Computed values

Calculations on rhombohedral Sr7Hf(BO3)6 [R-3] with HSE yield a computed band gap of 6.13 eV.